First-principles data

Within PBEsol+D3(BJ), Sr3S2Te (space group P-3m1) is found to have a directional harmonic mean hole mass ⟨1/mh*⟩⁻¹ of 0.473 mₑ, a Voigt–Reuss–Hill shear modulus of 31.87 GPa, a Young's modulus (Voigt–Reuss–Hill average) of 79.10 GPa, a C11 of 90.40 GPa and a C12 of 25.45 GPa.

rhombohedral Br2FrK (space group R-3m, No. 166) was studied in LDA (VWN), where its directional harmonic mean hole mass ⟨1/mh*⟩⁻¹ equals 1.316 mₑ.